Ni15FeSi8O32 (C2/m) / HSE06 hybrid DFT / calculated band gap Eg 3.31 eV
Ca24Mg7ZnO32 (Fmmm) / r²SCAN0 / calculated band gap Eg 6.76 eV
PtGe2 (Pnnm) / HSE06 hybrid DFT / calculated band gap Eg 0.00 eV; vs experimental value: band gap 0 eV (metallic, no gap)
CdZn4Te4S (Imm2) / HSE06 hybrid DFT / calculated band gap Eg 1.95 eV
Rb2SrNb2O7 (Fmm2) / HSE06 hybrid DFT / calculated band gap Eg 3.24 eV
YNiAg (Pmma) / r2SCAN meta-GGA / calculated band gap Eg 0.00 eV
β-FeSi2 / HSE06 hybrid DFT / calculated band gap Eg 1.60 eV; vs experimental value: band gap 0.85 eV (β, direct, approximate)
1T-Li2MnO2 / r²SCAN+U / calculated band gap Eg 3.40 eV
Li2VO3 (C2/m) / HSE06 hybrid DFT / calculated band gap Eg 2.95 eV
MgAl6O10 (Cm) / DD-RSH-CAM / calculated band gap Eg 7.68 eV
CsBaPS4 (Pnma) / HSE06 hybrid DFT / calculated band gap Eg 3.48 eV
AgIn(SeO4)2 (C2/m) / DD-r²SCANH with spin-orbit coupling / calculated band gap Eg 4.61 eV
AlSiTe (R-3m) / HSE06+D3 / calculated band gap Eg 1.28 eV
K16Na16(TeSeO2)(TeO3)15 (P1) / HSE06 hybrid DFT / calculated band gap Eg 4.32 eV
AgSbTe2 (R-3m) / HSE06 hybrid DFT / calculated band gap Eg 0.00 eV; vs experimental value: AgSbTe2 (Fm-3m): band gap 0.01 eV (very narrow gap, indirect)
SrPbO2 (C2/c) / DD-RSH-CAM with spin-orbit coupling / calculated band gap Eg 2.69 eV
ZnGaPS (R3m) / HSE06 hybrid DFT / calculated band gap Eg 2.78 eV
LaPdCuGa2 (P4/nmm) / DFT (PBEsol) / calculated band gap Eg 0.00 eV
HfTaAs (Pnma) / r2SCAN meta-GGA / calculated band gap Eg 0.00 eV
CaGa (R-3m) / r2SCAN meta-GGA / calculated band gap Eg 0.00 eV
ordered In0.5Ga0.5O (Ima2) / an optimally tuned hybrid with spin-orbit coupling / calculated band gap Eg 1.04 eV
InGaSeS (P-3m1) / G0W0 with spin-orbit coupling / calculated band gap Eg 1.98 eV
ZrSeS2 (P2_1/m) / an optimally tuned hybrid with spin-orbit coupling / calculated band gap Eg 1.37 eV
MgGeTeO6 (R3) / HSE06 hybrid DFT / calculated band gap Eg 4.89 eV